crystal	case	functional	remark	fraction of the 2DHG in layer 1 from the bottom at sheet density p_s = 3×10¹³ cm⁻²	fraction of the 2DHG in layer 2 from the bottom at sheet density p_s = 3×10¹³ cm⁻²	fraction of the 2DHG in layer 3 from the bottom at sheet density p_s = 3×10¹³ cm⁻²	fraction of the 2DHG in layer 4 from the bottom at sheet density p_s = 3×10¹³ cm⁻²	fraction of the 2DHG in layer 1 from the bottom at sheet density p_s = 1×10¹³ cm⁻²	fraction of the 2DHG in layer 2 from the bottom at sheet density p_s = 1×10¹³ cm⁻²
van der Waals stack of 4 WS2 monolayers arranged as AbA/BcB/AbA/BcB	stacking read from the bottom up, capitals denote anions, electrostatically doped in a symmetric double-gate geometry, carrier temperature 300 K, ions clamped	rev-vdW-DF2 with spin-orbit coupling	not checked against measurements	0.16	0.35	0.31	0.18	0.12	0.41